{"formula": "gaseous HfClBr2⁻", "case": "singlet, anion of: dibromochlorohafnium", "xc": "B2GP-PLYP-D3(BJ)//ωB97X-D3(BJ)", "singlet–triplet splitting ΔEST (triplet minus singlet, no ZPE) [eV]": 0.48}
{"formula": "gas-phase reaction SnMe(NMe2)3 → Sn(NMe2)3 + Me", "xc": "a collision-limit estimate on r2SCAN-D4//PBE0-D3(BJ)", "remark": "not checked against measurements", "log₁₀ of the upper-bound high-pressure-limit rate coefficient in s⁻¹ at 200 °C": -5.3, "log₁₀ of the upper-bound high-pressure-limit rate coefficient in s⁻¹ at 300 °C": -1.2, "log₁₀ of the upper-bound high-pressure-limit rate coefficient in s⁻¹ at 400 °C": 1.7}
{"formula": "amorphous Al2O3/amorphous In3GaZn2O8 heterostructure", "case": "Al atom (bonded to 5 O at 1.82 to 2.06 Å; 2.3 Å from the defect's centre; 5.5 Å into the amorphous Al2O3 from the interface) at an O vacancy (charge +2; 4.2 Å into the amorphous Al2O3 from the interface) in a stack", "xc": "PBEsol ΔSCF on HSE06 geometries", "remark": "atoms' shifts narrowly missed their lab check; one small model of the interface; includes a wider rearrangement of the stack; the frozen core made Al's shifts 12% off in test molecules", "defect-induced shift in the Al 2p binding energy of the same atom [eV]": 0.70, "initial-state term of ΔEB(Al 2p) relative to the same atom in the defect-free model [eV]": 0.60, "final-state term of ΔEB(Al 2p) relative to the same atom in the defect-free model [eV]": 0.10}
{"formula": "Ca-doped polar orthorhombic ZrO2 (Pca2₁) with Ca on 3.12% of cation sites and charge-compensating vacancies on 1.56% of O sites", "case": "zero stress, one Zr31CaO63 special quasirandom structure (SQS)", "xc": "r2SCAN+rVV10", "mean BEC of Ca [e]": 2.55, "mean BEC of Zr [e]": 5.34, "mean BEC of O [e]": -2.67}